Calculated properties

## ThP2C (R-3m, #166)
MACE-MPA-0 (machine-learned potential) results
remark: without LO-TO splitting
highest zone-center phonon frequency: 991 cm-1

## TaNb2BiO10 (P-4, #81)
PET-OMat-S+D3(BJ) (machine-learned potential) results
remark: without LO-TO splitting
highest zone-center phonon frequency: 925 cm-1